Calculated properties

Q: What does GAM give for B3AlNP3 in Amm2?
A: The electron effective mass is 0.36 electron masses.

Q: What does SCAN give for SiO2 in P6322 (-3% uniaxial strain along [1-100], other dimensions held)?
A: The electron effective mass is 0.57 electron masses.
Measurements on SiO2 (amorphous) find an electron mass of 0.5 m_e (film, tunnelling effective mass, thermally grown thin oxide, Fowler-Nordheim tunnelling).

Q: What does r2SCAN meta-GGA give for CaGe4O9 in C2?
A: The electron effective mass is 0.36 electron masses.

Task: estimate the AM05 result for BaPb2Te3 in P-3m1 (+1% biaxial strain in the (0001) plane, other dimensions held).
Answer: electron effective mass 0.18 electron masses